{"formula": "4H-SiC", "sg": "P63mc", "case": "Cl on C's site next to interstitial H, 4H polytype, charge +1, spin 1/2, on the quasi-cubic site of C, about C1 symmetry, nucleus: Si with 4 C at 1.87 to 1.90 Å, 3.31 Å from the atom with the most spin", "xc": "HSE06 hybrid DFT", "site spin magnetisation (Voronoi-cell integration) [electrons]": 0.018, "s contribution to the site's PAW-sphere spin magnetisation [electrons]": 0.007, "l = 1 component of the spin population in the atom's PAW sphere [electrons]": 0.008}
{"formula": "c-silicon", "case": "silver substitutional adjacent to a hydrogen interstitial defect, charge -1, spin 1/2, about Cs symmetry, nucleus: Si with 4 Si at 2.36 to 2.37 Å, 2.36 Å from the atom with the most spin, mean of 2 alike", "xc": "r2SCAN on HSE06 geometries", "remark": "not fully relaxed", "site spin magnetisation (Voronoi-cell integration) [electrons]": 0.037}
{"formula": "baddeleyite-type hafnium oxide", "case": "gold interstitial defect, charge +2, spin 1/2, about Ci symmetry, nucleus: Hf with 7 O at 2.02 to 2.32 Å, 3.32 Å from the atom with the most spin, mean of 2 alike", "xc": "HSE06 hybrid DFT", "remark": "this charge is never the stable one", "site spin magnetisation (Voronoi-cell integration) [electrons]": 0.000}
{"formula": "β-silicon nitride", "case": "carbon interstitial defect, charge +1, spin 1/2, about C1 symmetry, nucleus: Si with 4 N at 1.70 to 1.73 Å, 2.54 Å from the atom with the most spin", "xc": "PBEsol on HSE06 geometries", "site spin magnetisation (Voronoi-cell integration) [electrons]": 0.024}
{"formula": "α-quartz silica", "sg": "P3221, No. 154", "case": "substitutional platinum on the silicon site, charge 0, spin 1, about C2 symmetry, nucleus: Pt with 4 O at 1.87 to 1.89 Å, part of the defect and with the most spin", "xc": "r2SCAN on HSE06 geometries", "site spin magnetisation (Voronoi-cell integration) [electrons]": 0.988}